Relaxed structures from a DFT study of interstitial H near the interface of amorphous La2O3 on amorphous HfO2

They can include metastable forms and reference structures, such as a clean host or a free molecule. Learned potentials proposed many of the starting structures, and made any amorphous part.

A periodic cell (HHf40La36O134, charge -1), relaxed in r2SCAN:
211
Lattice="11 0 0 0 11 0 0 0 24.8596" pbc="T T T"
La 1.977 9.144 0.089
La 1.221 4.693 0.29
O 4.432 6.143 0.298
Hf 9.664 7.096 0.345
O 8.282 2.158 0.361
O 0.588 7.336 0.867
La 7.607 10.54 0.913
O 0.719 10.805 0.882
La 4.366 1.933 1.089
O 0.327 3.014 1.504
La 7.577 4.332 1.471
O 8.869 8.502 1.456
O 5.906 8.545 1.589
O 9.494 5.611 1.73
O 2.895 8.528 2.064
O 5.999 0.585 2.256
O 3.737 3.786 2.376
La 4.045 5.995 2.845
La 0.755 0.782 2.972
O 3.242 0.821 3.144
O 6.377 5.702 3.054
La 4.556 9.773 3.227
La 0.79 7.95 3.321
O 9.488 0.138 3.42
La 7.698 7.69 3.422
O 8.153 3.443 3.547
La 10.596 4.249 3.68
O 1.573 5.858 3.777
La 7.544 1.202 4.028
La 3.451 2.769 4.544
O 9.74 7.827 4.475
O 6.611 9.412 4.504
O 1.103 10.004 4.483
O 0.965 2.562 4.56
O 3.884 8.187 4.991
O 4.276 4.932 5.054
O 5.749 2.232 5.264
La 6.601 4.487 5.312
La 9.88 10.067 5.686
O 7.323 6.653 5.831
O 10 4.352 5.874
O 8.461 0.886 6.205
La 2.66 10.499 6.236
La 2.61 6.4 6.326
O 0.68 7.662 6.54
La 9.62 6.544 6.629
La 5.675 8.238 6.551
O 2.82 1.945 6.779
La 0.475 2.645 6.951
O 5.089 10.473 7.125
O 0.567 10.885 7.195
La 6.567 1.233 7.46
O 1.671 4.575 7.647
O 9.104 8.806 7.638
O 6.449 3.596 7.823
O 3.045 8.787 7.838
O 4.333 5.895 7.89
La 3.932 3.534 8.262
La 0.673 8.859 8.553
O 9.611 5.994 8.953
O 5.883 8.149 9.1
O 0.408 2.458 9.375
La 4.362 10.032 9.408
O 7.429 0.167 9.541
O 4.558 1.419 9.511
La 7.64 4.823 9.516
La 8.061 8.845 9.639
La 0.631 5.03 9.944
La 4.026 6.655 10.009
O 1.743 7.14 10.006
O 2.055 10.38 10.032
La 9.684 0.926 10.25
O 2.891 4.081 10.35
O 8.718 3.161 10.536
O 10.185 9.517 10.463
La 2.151 1.529 10.675
O 5.855 4.201 11.084
La 6.305 1.825 11.355
O 7.791 6.09 11.629
O 3.944 8.623 11.588
La 1.281 8.904 11.812
O 8.449 1.088 12.231
O 0.174 1.389 12.174
O 3.902 1.675 12.342
O 10.829 7.012 12.284
O 0.954 4.627 12.421
O 4.39 5.938 12.374
O 7.441 9.587 12.38
H 6.616 9.181 12.687
La 9.604 3.222 12.841
La 3.163 3.921 12.813
Hf 6.371 5.251 12.787
La 8.791 7.676 13.048
O 2.117 10.751 13.209
O 7.189 3.383 13.262
Hf 4.187 7.726 13.367
O 6.064 0.843 13.646
O 6.231 7.328 13.614
O 2.18 7.547 13.615
Hf 0.732 6.169 13.843
O 10.075 9.875 13.844
Hf 8.165 0.008 13.956
Hf 3.95 0.431 13.995
Hf 0.487 0.594 14.06
O 4.458 9.481 14.414
O 9.629 1.568 14.508
O 5.237 4.46 14.469
O 1.371 2.314 14.591
O 10.571 4.558 14.701
O 7.888 5.884 14.654
Hf 6.287 2.574 14.929
O 2.387 5.06 14.882
O 10.265 7.263 14.951
O 4.193 2.073 15.06
O 7.641 9.106 15.322
O 4.467 7.091 15.477
Hf 6.611 7.178 15.714
O 7.404 0.949 15.758
O 2.758 10.9 15.917
O 8.027 3.499 15.976
Hf 1.093 3.711 15.964
Hf 9.732 9.206 15.952
Hf 4.13 4.91 16.133
Hf 9.315 5.467 16.077
O 0.072 10.992 16.139
Hf 3.979 9.117 16.402
O 5.125 0.055 16.503
Hf 9.321 1.281 16.57
O 5.453 3.076 16.886
O 2.886 3.439 16.869
O 0.349 5.677 16.868
O 8.475 7.145 16.962
Hf 6.844 10.306 17.044
O 2.244 8.355 17.138
Hf 3.767 1.556 17.165
O 10.756 2.798 17.164
O 5.931 5.62 17.189
O 5.807 8.499 17.176
O 8.827 10.45 17.542
O 3.339 6.041 17.643
Hf 1.481 10.302 17.554
O 10.845 8.961 17.7
Hf 7.174 3.639 17.846
O 8.816 4.866 18.025
O 1.896 1.325 18.101
O 8.025 1.858 18.209
Hf 1.407 6.602 18.269
O 3.519 10.229 18.281
O 1.415 4.517 18.994
Hf 4.863 6.246 18.951
O 6.264 10.326 18.989
O 4.629 1.673 19.132
Hf 0.57 2.603 19.144
Hf 8.879 6.49 19.167
O 8.487 8.465 19.212
O 10.196 0.98 19.297
Hf 9.899 9.94 19.34
O 10.848 6.959 19.635
O 0.997 10.183 19.569
O 6.862 6.488 19.665
O 4.458 4.56 19.829
O 7.041 3.417 19.862
Hf 4.478 10.771 19.939
O 2.709 6.653 20.097
O 4.806 7.943 20.067
Hf 6.714 8.632 20.154
Hf 8.463 1.819 20.335
O 9.939 3.298 20.302
O 1.73 2.614 20.834
Hf 5.277 2.834 20.768
Hf 2.433 4.674 20.802
O 8.445 10.681 20.79
O 3.187 9.642 21.21
O 9.071 5.851 21.275
O 10.354 9.097 21.276
O 5.751 9.947 21.412
O 0.65 5.203 21.501
Hf 1.245 9.922 21.49
O 6.72 1.667 21.63
O 4.129 1.05 21.652
Hf 3.62 7.622 21.83
O 7.57 7.932 21.816
Hf 10.819 7.009 21.934
O 3.743 3.5 22.009
Hf 10.114 4.017 22.252
O 6.127 4.223 22.301
O 9.11 2.162 22.415
O 1.547 8.098 22.443
Hf 7.362 5.927 22.483
Hf 8.573 9.552 22.544
O 2.989 5.828 22.599
O 1.09 0.44 22.678
O 5.384 6.667 22.681
Hf 2.491 2.009 22.79
Hf 4.991 10.688 23.121
O 0.655 3.122 23.355
O 8.402 4.372 23.403
O 9.714 8.063 23.386
Hf 7.265 2.546 23.475
Hf 4.518 4.756 23.6
O 10.61 5.726 23.662
O 4.122 8.796 23.667
O 6.704 9.418 23.847
O 9.089 10.718 23.984
O 3.359 0.56 24.122
O 6.059 0.967 24.191
O 3.083 3.373 24.361
O 7.431 6.601 24.444
La 10.49 1.424 24.56
Hf 5.696 7.726 24.653
O 5.859 3.609 24.765

A periodic cell (HHf40La36O134, charge +1), relaxed in HSE06:
211
Lattice="11 0 0 0 11 0 0 0 24.8596" pbc="T T T"
La 1.976 9.171 0.102
La 1.185 4.683 0.301
O 4.435 6.164 0.296
Hf 9.667 7.119 0.343
O 8.292 2.189 0.361
O 0.583 7.383 0.858
La 7.593 10.529 0.9
O 0.735 10.844 0.875
La 4.402 1.937 1.098
O 0.332 3.01 1.501
La 7.603 4.355 1.48
O 8.856 8.51 1.455
O 5.917 8.593 1.56
O 9.527 5.61 1.694
O 2.893 8.563 2.055
O 6.038 0.594 2.266
O 3.814 3.759 2.394
La 4.046 5.957 2.835
La 0.799 0.777 2.975
O 6.391 5.721 3.055
O 3.281 0.813 3.15
La 4.576 9.767 3.21
La 0.812 7.943 3.306
O 9.535 0.186 3.449
La 7.721 7.695 3.425
O 8.171 3.488 3.552
La 10.65 4.242 3.678
O 1.592 5.851 3.705
La 7.596 1.256 4.001
O 1.026 2.564 4.542
La 3.504 2.742 4.543
O 9.763 7.838 4.472
O 6.588 9.356 4.501
O 1.111 9.99 4.471
O 4.282 4.939 5.033
O 3.871 8.216 5.014
O 5.806 2.269 5.271
La 6.592 4.529 5.262
La 9.902 10.071 5.652
O 7.338 6.655 5.824
O 10.112 4.356 5.863
O 8.44 0.845 6.172
La 2.67 10.469 6.208
La 2.633 6.385 6.327
La 5.686 8.254 6.506
La 9.63 6.526 6.613
O 0.698 7.585 6.58
O 2.866 1.938 6.762
La 0.549 2.638 6.917
O 5.098 10.472 7.126
O 0.592 10.857 7.168
La 6.581 1.24 7.405
O 9.165 8.795 7.634
O 1.719 4.538 7.672
O 3.034 8.788 7.833
O 6.457 3.55 7.941
O 4.319 5.869 7.899
La 3.946 3.511 8.274
La 0.671 8.863 8.523
O 9.625 5.888 8.915
O 5.894 8.164 9.102
O 0.445 2.414 9.362
La 4.35 10.022 9.357
O 7.465 0.222 9.517
O 4.513 1.389 9.58
La 7.704 4.77 9.557
La 8.064 8.932 9.564
La 0.658 4.982 9.871
La 4.032 6.68 9.97
O 1.75 7.128 10.014
O 2.066 10.363 10.038
La 9.709 0.953 10.213
O 2.91 4.053 10.36
O 10.184 9.549 10.446
O 8.837 3.168 10.602
La 2.136 1.482 10.701
O 5.882 4.119 11.155
La 6.216 1.809 11.316
O 3.956 8.62 11.587
O 7.865 5.974 11.724
La 1.331 8.858 11.754
O 8.38 1.056 12.209
O 0.094 1.35 12.222
O 4.444 5.931 12.34
O 10.811 7.078 12.333
O 3.859 1.674 12.373
O 0.948 4.638 12.394
O 7.41 9.543 12.375
La 3.192 3.952 12.732
H 6.583 9.13 12.652
Hf 6.393 5.183 12.821
La 9.618 3.188 12.867
La 8.761 7.634 13.066
O 2.04 10.718 13.233
O 7.222 3.326 13.347
Hf 4.205 7.706 13.344
O 6.037 0.804 13.636
O 6.255 7.295 13.633
O 2.212 7.491 13.565
Hf 8.066 0.036 13.815
Hf 0.752 6.136 13.795
Hf 3.872 0.405 13.999
Hf 0.426 0.567 14.132
O 9.836 9.866 14.076
O 4.422 9.465 14.413
O 5.234 4.404 14.466
O 9.557 1.48 14.576
O 1.307 2.268 14.632
O 10.572 4.561 14.696
O 7.896 5.877 14.766
O 2.391 5.026 14.852
Hf 6.269 2.515 14.961
O 10.304 7.244 14.987
O 4.19 2.025 15.078
O 7.647 9.054 15.396
O 4.475 7.07 15.458
O 7.479 0.838 15.714
Hf 6.574 7.173 15.721
O 2.719 10.89 15.906
Hf 1.125 3.72 15.953
O 8.067 3.378 16.075
Hf 4.129 4.906 16.113
Hf 9.371 5.447 16.121
Hf 9.717 8.928 16.062
O 10.983 10.966 16.165
Hf 3.948 9.133 16.406
O 5.115 0.044 16.488
Hf 9.292 1.462 16.746
O 5.444 3.07 16.87
O 2.901 3.448 16.859
O 0.381 5.672 16.863
O 8.643 7.22 16.987
Hf 6.818 10.289 17.062
Hf 3.762 1.546 17.173
O 10.692 2.923 17.154
O 5.935 5.607 17.183
O 2.23 8.39 17.172
O 5.768 8.485 17.186
O 8.824 10.433 17.418
O 3.343 6.051 17.616
Hf 1.444 10.345 17.554
O 10.841 8.926 17.737
Hf 7.102 3.705 17.871
O 1.849 1.381 18.03
O 8.759 4.92 18.038
O 7.867 1.838 18.206
Hf 1.423 6.593 18.289
O 3.485 10.319 18.263
O 10.101 1.057 19.005
O 1.421 4.517 18.992
Hf 4.824 6.26 18.962
O 6.248 10.317 18.997
O 4.619 1.694 19.137
Hf 0.586 2.638 19.156
Hf 8.885 6.528 19.207
O 8.468 8.508 19.219
Hf 9.846 10.012 19.318
O 6.838 6.521 19.621
O 10.857 6.949 19.637
O 0.911 10.327 19.569
O 4.455 4.559 19.823
O 7.038 3.445 19.87
Hf 4.466 10.798 19.946
O 2.721 6.639 20.068
O 4.779 7.943 20.082
Hf 6.678 8.62 20.158
O 9.952 3.269 20.306
Hf 8.43 1.864 20.352
O 1.725 2.618 20.829
Hf 5.264 2.853 20.79
Hf 2.437 4.682 20.819
O 8.517 10.773 20.782
O 3.152 9.651 21.146
O 10.344 9.105 21.239
O 9.065 5.862 21.272
O 5.739 9.959 21.403
O 0.645 5.204 21.495
Hf 1.226 9.943 21.474
O 6.716 1.69 21.629
O 4.13 1.061 21.651
Hf 3.614 7.651 21.847
O 7.577 7.947 21.796
Hf 10.826 7.018 21.937
O 3.73 3.505 22.021
Hf 10.116 4.03 22.267
O 6.114 4.24 22.31
O 9.091 2.194 22.406
O 1.543 8.12 22.424
Hf 7.357 5.943 22.5
Hf 8.588 9.565 22.538
O 3.001 5.844 22.572
O 1.099 0.441 22.681
O 5.386 6.691 22.688
Hf 2.489 2.015 22.815
Hf 5.006 10.716 23.124
O 0.643 3.121 23.367
O 8.4 4.396 23.402
O 9.715 8.079 23.37
Hf 7.267 2.572 23.497
Hf 4.51 4.768 23.623
O 4.113 8.824 23.644
O 10.615 5.741 23.651
O 6.704 9.437 23.825
O 9.084 10.731 23.973
O 3.382 0.592 24.121
O 6.072 0.984 24.199
O 3.076 3.398 24.375
O 7.427 6.625 24.442
La 10.484 1.427 24.578
Hf 5.692 7.745 24.644
O 5.868 3.63 24.775

A periodic cell (HHf40La36O134, net moment 1 μB), relaxed in HSE06:
211
Lattice="11 0 0 0 11 0 0 0 24.8596" pbc="T T T"
La 1.973 9.156 0.106
La 1.184 4.675 0.292
O 4.435 6.151 0.301
Hf 9.659 7.106 0.348
O 8.292 2.184 0.361
O 0.576 7.371 0.869
La 7.587 10.523 0.904
O 0.733 10.831 0.88
La 4.398 1.931 1.093
O 0.332 3.004 1.503
La 7.595 4.339 1.488
O 8.847 8.498 1.46
O 5.909 8.578 1.567
O 9.515 5.599 1.703
O 2.888 8.547 2.062
O 6.029 0.588 2.266
O 3.807 3.751 2.397
La 4.047 5.948 2.838
La 0.791 0.77 2.978
O 6.384 5.711 3.058
O 3.273 0.803 3.156
La 4.57 9.758 3.214
La 0.806 7.936 3.315
La 7.712 7.683 3.431
O 9.528 0.181 3.457
O 8.166 3.474 3.561
La 10.644 4.232 3.684
O 1.589 5.847 3.724
La 7.581 1.242 4.011
O 1.019 2.556 4.548
La 3.497 2.736 4.548
O 9.756 7.834 4.476
O 6.584 9.352 4.498
O 1.105 9.983 4.471
O 4.277 4.931 5.039
O 3.867 8.22 5.021
O 5.793 2.255 5.268
La 6.584 4.516 5.293
La 9.896 10.067 5.662
O 7.331 6.651 5.83
O 10.108 4.355 5.867
O 8.42 0.831 6.177
La 2.668 10.473 6.21
La 2.626 6.383 6.332
La 5.679 8.254 6.521
La 9.627 6.526 6.624
O 0.693 7.587 6.582
O 2.863 1.943 6.772
La 0.548 2.645 6.938
O 5.098 10.476 7.126
O 0.587 10.863 7.163
La 6.571 1.243 7.426
O 9.155 8.787 7.638
O 1.726 4.543 7.672
O 3.028 8.809 7.833
O 6.458 3.582 7.876
O 4.321 5.889 7.898
La 3.948 3.524 8.285
La 0.671 8.869 8.531
O 9.633 5.873 8.916
O 5.883 8.178 9.098
O 0.433 2.427 9.371
La 4.344 10.039 9.371
O 7.467 0.214 9.517
La 7.688 4.777 9.547
O 4.54 1.402 9.557
La 8.055 8.933 9.581
La 0.665 5.002 9.902
La 4.033 6.689 9.984
O 1.753 7.139 10.005
O 2.058 10.379 10.041
La 9.703 0.945 10.249
O 2.906 4.058 10.361
O 10.186 9.535 10.436
O 8.768 3.146 10.595
La 2.145 1.502 10.704
O 5.88 4.151 11.127
La 6.274 1.818 11.352
O 3.948 8.624 11.582
O 7.84 6.019 11.68
La 1.311 8.876 11.774
O 8.41 1.054 12.236
O 0.131 1.382 12.2
O 4.429 5.942 12.343
O 10.825 7.048 12.301
O 3.88 1.692 12.367
O 0.958 4.638 12.402
O 7.434 9.552 12.372
H 6.62 9.124 12.669
La 3.188 3.952 12.76
Hf 6.388 5.216 12.804
La 9.601 3.195 12.868
La 8.788 7.65 13.044
O 2.081 10.744 13.206
O 7.205 3.35 13.307
Hf 4.2 7.72 13.35
O 6.047 0.82 13.641
O 6.248 7.321 13.617
O 2.201 7.514 13.575
Hf 0.747 6.15 13.807
O 9.989 9.862 13.911
Hf 8.116 10.996 13.897
Hf 3.91 0.423 13.996
Hf 0.453 0.57 14.083
O 4.426 9.474 14.413
O 9.581 1.506 14.54
O 5.229 4.427 14.459
O 1.317 2.285 14.618
O 10.568 4.57 14.695
O 7.886 5.88 14.705
Hf 6.277 2.542 14.947
O 2.385 5.038 14.862
O 10.279 7.259 14.962
O 4.19 2.042 15.08
O 7.635 9.116 15.332
O 4.473 7.08 15.46
O 7.426 0.886 15.739
Hf 6.596 7.188 15.71
O 2.723 10.889 15.911
O 8.042 3.402 16.018
Hf 1.1 3.715 15.956
Hf 9.708 9.101 15.995
Hf 4.128 4.91 16.118
Hf 9.361 5.522 16.085
O 0.006 10.983 16.146
Hf 3.95 9.127 16.403
O 5.103 0.046 16.501
Hf 9.3 1.374 16.64
O 5.448 3.08 16.879
O 2.887 3.446 16.858
O 0.369 5.676 16.865
O 8.546 7.234 16.942
Hf 6.814 10.303 17.061
Hf 3.754 1.554 17.171
O 10.717 2.845 17.162
O 5.934 5.62 17.182
O 2.227 8.372 17.162
O 5.784 8.5 17.165
O 8.807 10.46 17.494
O 3.347 6.046 17.63
Hf 1.453 10.323 17.557
O 10.825 8.969 17.714
Hf 7.149 3.678 17.843
O 8.777 4.929 18.001
O 1.862 1.353 18.069
O 7.966 1.862 18.207
Hf 1.422 6.588 18.287
O 3.49 10.276 18.272
O 1.417 4.518 18.997
Hf 4.847 6.248 18.958
O 6.241 10.318 18.997
O 4.614 1.682 19.137
O 10.149 1.016 19.202
Hf 0.566 2.62 19.157
Hf 8.881 6.516 19.195
O 8.473 8.485 19.223
Hf 9.867 9.974 19.338
O 6.849 6.509 19.648
O 10.851 6.96 19.632
O 0.951 10.243 19.572
O 4.45 4.561 19.833
O 7.031 3.426 19.854
Hf 4.459 10.785 19.944
O 2.713 6.645 20.084
O 4.793 7.935 20.077
Hf 6.692 8.63 20.164
Hf 8.446 1.842 20.345
O 9.932 3.301 20.301
O 1.716 2.622 20.839
Hf 5.271 2.846 20.777
Hf 2.434 4.677 20.814
O 8.462 10.717 20.793
O 3.163 9.641 21.174
O 9.068 5.868 21.272
O 10.346 9.105 21.266
O 5.729 9.951 21.408
O 0.645 5.206 21.503
Hf 1.234 9.933 21.487
O 6.715 1.687 21.633
O 4.123 1.054 21.653
Hf 3.615 7.637 21.84
O 7.569 7.944 21.812
Hf 10.821 7.014 21.942
O 3.734 3.499 22.018
Hf 10.114 4.023 22.257
O 6.114 4.235 22.308
O 9.102 2.177 22.409
O 1.543 8.111 22.437
Hf 7.355 5.938 22.491
Hf 8.579 9.558 22.547
O 2.998 5.835 22.582
O 1.098 0.441 22.685
O 5.383 6.682 22.691
Hf 2.489 2.013 22.808
Hf 4.996 10.706 23.125
O 0.641 3.119 23.37
O 8.399 4.386 23.387
O 9.714 8.069 23.382
Hf 7.267 2.564 23.489
Hf 4.51 4.76 23.615
O 10.61 5.733 23.659
O 4.111 8.813 23.658
O 6.698 9.43 23.836
O 9.081 10.724 23.988
O 3.377 0.585 24.127
O 6.069 0.975 24.199
O 3.076 3.39 24.375
O 7.425 6.611 24.441
La 10.484 1.42 24.574
Hf 5.689 7.734 24.647
O 5.867 3.619 24.774

A periodic cell (HHf40La36O134, net moment 1 μB), relaxed in HSE06:
211
Lattice="11 0 0 0 11 0 0 0 24.8596" pbc="T T T"
La 1.978 9.159 0.114
La 1.196 4.671 0.308
O 4.432 6.159 0.297
O 8.288 2.178 0.37
Hf 9.672 7.115 0.357
O 0.582 7.384 0.881
La 7.593 10.527 0.907
O 0.732 10.835 0.869
La 4.395 1.93 1.095
O 0.326 3.004 1.494
La 7.602 4.354 1.481
O 8.84 8.504 1.454
O 5.905 8.587 1.57
O 9.529 5.601 1.699
O 2.895 8.55 2.063
O 6.036 0.591 2.267
O 3.77 3.767 2.368
La 4.043 5.952 2.832
La 0.794 0.773 2.968
O 6.382 5.711 3.047
O 3.279 0.821 3.102
La 4.568 9.768 3.223
La 0.821 7.945 3.34
O 9.527 0.184 3.429
La 7.694 7.697 3.433
O 8.168 3.488 3.554
La 10.638 4.244 3.682
O 1.589 5.848 3.732
La 7.595 1.256 3.997
O 1.017 2.565 4.521
La 3.496 2.732 4.525
O 9.745 7.852 4.455
O 6.561 9.351 4.503
O 1.125 10.004 4.465
O 4.281 4.925 5.013
O 3.837 8.227 5.023
O 5.794 2.261 5.256
La 6.583 4.519 5.281
La 9.903 10.073 5.655
O 7.324 6.651 5.811
O 10.096 4.358 5.861
O 8.429 0.845 6.159
La 2.674 10.414 6.246
La 2.604 6.368 6.31
O 0.684 7.618 6.516
La 5.651 8.218 6.549
La 9.614 6.54 6.593
O 2.866 1.924 6.72
La 0.561 2.605 6.896
O 5.08 10.441 7.146
O 0.591 10.842 7.16
La 6.56 1.228 7.396
O 1.701 4.521 7.635
O 9.141 8.81 7.602
O 4.322 5.853 7.85
O 6.484 3.543 7.929
O 3.036 8.687 7.858
La 3.919 3.509 8.258
La 0.656 8.823 8.525
O 9.589 5.986 8.891
O 5.914 8.156 9.094
O 0.545 2.35 9.316
La 4.362 9.98 9.419
O 7.493 0.292 9.494
O 4.45 1.408 9.535
La 7.73 4.784 9.571
La 8.075 8.966 9.55
La 0.547 4.902 9.875
La 3.909 6.624 9.94
O 1.631 7.084 9.999
O 2.064 10.325 10.017
La 9.748 1.004 10.212
O 2.892 4.142 10.335
O 10.191 9.612 10.392
O 9.22 3.409 10.552
La 2.184 1.431 10.705
O 5.934 4.093 11.114
La 6.122 1.719 11.291
O 3.816 8.485 11.521
O 7.866 5.973 11.753
La 1.311 8.842 11.75
O 8.398 1.193 12.159
O 0.117 1.355 12.228
O 4.439 5.908 12.315
H 6.508 9.689 12.254
O 3.855 1.816 12.383
O 0.884 4.681 12.4
O 10.757 7.144 12.391
O 7.476 9.613 12.368
La 3.13 4.001 12.723
Hf 6.376 5.148 12.791
La 9.654 3.26 12.87
La 8.673 7.666 13.126
O 2.071 10.75 13.192
Hf 4.213 7.701 13.306
O 7.253 3.365 13.376
O 6.108 0.841 13.624
O 2.213 7.487 13.576
O 6.233 7.226 13.652
Hf 8.124 0.129 13.761
Hf 0.719 6.181 13.819
Hf 3.944 0.374 13.87
Hf 0.461 0.59 14.131
O 9.824 9.888 14.081
O 4.418 9.433 14.411
O 5.211 4.38 14.461
O 9.586 1.505 14.571
O 1.304 2.298 14.63
O 10.575 4.586 14.728
O 7.912 5.894 14.846
O 2.371 5.041 14.869
Hf 6.281 2.519 14.956
O 10.307 7.266 15.028
O 4.23 1.936 15.07
O 4.445 7.043 15.452
O 7.661 8.966 15.459
O 7.501 0.797 15.714
Hf 6.527 7.136 15.729
O 2.708 10.855 15.917
Hf 1.123 3.733 15.969
O 8.065 3.34 16.094
Hf 4.116 4.901 16.105
Hf 9.731 8.946 16.083
Hf 9.388 5.463 16.168
O 10.978 10.961 16.167
Hf 3.935 9.123 16.397
O 5.124 10.993 16.517
Hf 9.285 1.457 16.748
O 2.912 3.423 16.833
O 5.443 3.047 16.869
O 0.399 5.672 16.891
Hf 3.772 1.514 17.137
O 8.743 7.213 17.088
Hf 6.829 10.237 17.052
O 10.691 2.92 17.165
O 5.928 5.587 17.186
O 2.228 8.372 17.197
O 5.741 8.443 17.204
O 8.825 10.428 17.445
O 3.341 6.033 17.63
Hf 1.449 10.348 17.564
O 10.855 8.942 17.766
Hf 7.096 3.682 17.876
O 1.856 1.378 18.028
O 8.749 4.897 18.061
O 7.874 1.829 18.227
Hf 1.435 6.61 18.302
O 3.48 10.306 18.28
O 10.108 1.057 19.015
O 1.433 4.501 18.999
Hf 4.83 6.256 18.96
O 6.255 10.289 18.997
O 4.631 1.682 19.136
Hf 0.594 2.627 19.158
Hf 8.895 6.534 19.198
O 8.478 8.515 19.263
Hf 9.855 10.018 19.336
O 6.846 6.522 19.618
O 0.921 10.341 19.592
O 10.866 6.947 19.658
O 4.463 4.558 19.83
O 7.038 3.44 19.88
Hf 4.477 10.791 19.941
O 2.719 6.636 20.08
O 4.781 7.927 20.099
Hf 6.679 8.608 20.171
O 9.963 3.264 20.32
Hf 8.437 1.865 20.358
O 1.734 2.608 20.836
Hf 5.266 2.842 20.787
Hf 2.44 4.674 20.82
O 8.532 10.784 20.806
O 3.164 9.646 21.163
O 9.073 5.854 21.296
O 10.354 9.103 21.257
O 5.749 9.955 21.409
O 0.652 5.197 21.506
Hf 1.237 9.939 21.487
O 6.719 1.687 21.635
O 4.135 1.055 21.654
O 7.576 7.939 21.817
Hf 10.83 7.011 21.944
Hf 3.617 7.641 21.856
O 3.738 3.5 22.022
Hf 10.117 4.031 22.277
O 6.123 4.234 22.319
O 9.091 2.197 22.421
O 1.549 8.113 22.436
Hf 7.365 5.936 22.514
Hf 8.593 9.557 22.544
O 3.003 5.835 22.581
O 1.098 0.44 22.689
O 5.389 6.681 22.698
Hf 2.493 2.01 22.814
Hf 5.005 10.707 23.126
O 0.647 3.116 23.371
O 8.405 4.392 23.426
O 9.72 8.072 23.382
Hf 7.266 2.567 23.501
Hf 4.515 4.763 23.622
O 10.626 5.736 23.666
O 4.115 8.815 23.653
O 6.701 9.432 23.837
O 9.083 10.725 23.981
O 3.381 0.583 24.122
O 6.07 0.979 24.199
O 3.079 3.387 24.37
O 7.426 6.617 24.457
La 10.482 1.425 24.578
Hf 5.694 7.74 24.654
O 5.867 3.626 24.781
